Calculated properties

At the LDA on rescaled PBEsol geometries level, the step along [011] on the Al-ended (100) surface of NiAl in Pm-3m (unreconstructed, one layer high, from the vicinal (5 -1 1) surface with terraces 10.1 Å wide, third lowest-energy edge termination in PBEsol at midway chemical potentials, whose least coordinated atom is Al with 4 neighbours, with 1 more Al atom per period than the crystal and its terraces would have) (remark: such dipoles came out smaller than the few measured ones) shows an electric dipole moment of one repeat length of step (positive for work function change ΔΦ < 0) of -0.185 D.